compound & symmetry & theory & energy below which phonons contribute half of the electrical resistivity at 77 K [meV] \\
\hline
MgPd5P & P4/mmm & DFT (r2SCAN) & 12 \\
PdHfAs & P$\bar{6}$2m, no. 189 & DFT (r2SCAN) & 8.6 \\
Mg3Ir & P63cm & PBEsol + spin-orbit coupling & 9.5 \\
Dy$_4$Sb$_3$ & I$\bar{4}$3d, no. 220 & DFT (r2SCAN) & 8.9 \\